Simulation summary

Crystal & Case & Theory & Remark & Result \\
\hline
the reaction NH2N* → NH2* + N* on Ru(10-11) & - & r²SCAN+rVV10//rev-vdW-DF2 & the same calculation in rev-vdW-DF2 missed its lab check & barrier height from the adsorbed reactant to the transition state 0.57 eV \\
the reaction SiCl3F* → SiCl3* + F* on Si-terminated Mo3Si(110) & - & rev-vdW-DF2 & this method missed its lab check; DFT didn't follow the whole path & barrier height from the adsorbed reactant to the transition state 0.43 eV; transition-state level on the energy profile, with the gas-phase reactant as zero 0.02 eV \\
the reaction Si2H6* → SiH3SiH2* + H* on Si-terminated tetragonal MoSi2(112) precovered with 4.0 N(CH3)2 per nm² & 1.24 nm² cell & r²SCAN+rVV10//rev-vdW-DF2 & the same calculation in rev-vdW-DF2 missed its lab check on clean surfaces' barriers; the barrier may be too high, as the path starts above the reactants' lowest state; the saddle is mainly another motion than the bond's breaking & barrier height from the adsorbed reactant to the transition state 0.99 eV; reverse activation energy relative to the separately adsorbed products 1.47 eV; transition-state level on the energy profile, with the gas-phase reactant as zero 0.63 eV \\
CH2NC(ads) → CHNC(ads) + H(ads) on CoSi(100) with mixed Co/Si termination & - & RPBE//rev-vdW-DF2 & - & barrier height from the adsorbed reactant to the transition state 0.59 eV \\
the reaction CH2NC* → CH2* + CN* on Ni-terminated δ-Ni2Si(100) (axes b < a < c) & - & r²SCAN+rVV10//rev-vdW-DF2 & the same calculation in rev-vdW-DF2 missed its lab check & barrier height from the adsorbed reactant to the transition state 0.68 eV \\
CH3C(CH)NC(CH3)(O)O* dissociation to CH3C(CH)NC(CH3)O* + O* at the (111) surface of copper & - & RPBE//rev-vdW-DF2 & - & barrier height from the adsorbed reactant to the transition state 0.20 eV \\
bond cleavage in Mo(NH2)(OH)* yielding MoO(NH2)* and H* on the Mo/N-terminated (001) facet of β-phase Mo2N & - & optB88-vdW//rev-vdW-DF2 & the same calculation in rev-vdW-DF2 missed its lab check; the program warned about an electronic state & barrier height from the adsorbed reactant to the transition state 0.88 eV \\
reaction Co(tmeda)* → Co(CH3N(CH2)CH2CH2N(CH3)CH3)* + H* on Al/Co-terminated CoAl(110) & tmeda: tetramethylethylenediamine & r²SCAN+rVV10//rev-vdW-DF2 & the same calculation in rev-vdW-DF2 missed its lab check; the energy of spin polarization is rev-vdW-DF2's; the program warned about an electronic state; the slab's lower magnetic state isn't used & barrier height from the adsorbed reactant to the transition state 0.87 eV \\
BBB* dissociation to B2* + B* at the (321) surface of molybdenum & - & RPBE//rev-vdW-DF2 & - & barrier height from the adsorbed reactant to the transition state 1.16 eV \\
reaction Co(CH3NC(CH2)NCH3)(Me-amd)* → Co(Me-amd)* + CH3NC(CH2)NCH3* on Si-terminated CoSi2(111) & Me-amd: N,N'-dimethylacetamidinate & r²SCAN+rVV10//rev-vdW-DF2 & the same calculation in rev-vdW-DF2 missed its lab check; the barrier may be too low, as DFT didn't follow the whole path & barrier height from the adsorbed reactant to the transition state 1.02 eV \\
dissociation of adsorbed SiCl into adsorbed Cl and Si atoms on the Si-terminated (111) surface of C54-TiSi2 & - & optB88-vdW//rev-vdW-DF2 & the same calculation in rev-vdW-DF2 missed its lab check & barrier height from the adsorbed reactant to the transition state 0.38 eV \\
reaction SiH2Br* → SiHBr* + H* on Si-terminated ZrSi2(021) (axes c < a < b) & - & optB88-vdW//rev-vdW-DF2 & the same calculation in rev-vdW-DF2 missed its lab check & barrier height from the adsorbed reactant to the transition state 0.62 eV \\